Computed values

Crystal & Symmetry & System & Method & AMSET input static dielectric constant ε0 & Effective polar phonon frequency in energy units [meV] \\
\hline
Ag₂ZnIn₂S₅ & #8 & - & phonons at Γ and the response to a field (r²SCAN) & 9.7 & 34 \\
Ba₄ZnGa₁₂Ge₄P₆ & #217 & temperature: 600, bands: hse06, carriers: electrons, doping: 19 & phonons at Γ and the response to a field (r²SCAN) & 27.1 & 14 \\
ordered Mg₀.₈Cd₀.₂Sb₂ & #80 & temperature: 600, bands: hse06, carriers: holes, doping: 19 & phonons at Γ and the response to a field (r²SCAN+rVV10) & 18.5 & 16 \\
CsYTe₂ & #166 & temperature: 900, bands: hse06, carriers: holes, doping: 19 & phonons at Γ and the response to a field (r²SCAN) & 11.6 & 19 \\